Computed values

| formula | symmetry | case | theory | result |
|---|---|---|---|---|
| FeCoNi | C2/m | (100) facet, 18.1 Å slab | PBEsol | electron work function 5.11 eV |
| In2CuIrSn2 | R-3m | (11-20) facet, 4.5 Å slab | LDA | electron work function 4.58 eV |
| AgLiS | Cmcm | (100) surface, 6.8 Å film | PBE+D3 | electron affinity χ 2.82 eV |
| WMoAl10 | P312 | Fe substituting for Al (site 5 of 5), 1 in 40 | r2SCAN | density of states within about 0.4 eV of the Fermi energy 0.216 states/eV per atom; degree of spin polarisation around EF -8.34 %; maximum local spin moment 2.853 μB |